Computed values

Within HSE06, CsRbK4I6 [C2/m, No. 12] is found to have a density of 3.220 g/cm³, a mean distance to the nearest neighbour of 3.612 Å, a lattice constant a of 26.91 Å, a lattice constant b of 5.161 Å, a lattice constant c of 8.946 Å and a β of the conventional cell of 109.4 °.
Fe2NiRhGe8 [Immm] was studied in PBEsol, where its density equals 6.884 g/cm³, its mean distance to the nearest neighbour equals 2.302 Å, its lattice constant a equals 6.152 Å, its lattice constant b equals 8.178 Å, its lattice constant c equals 8.193 Å and its mean distance from the Rh site to its 6 nearest neighbours equals 2.401 Å.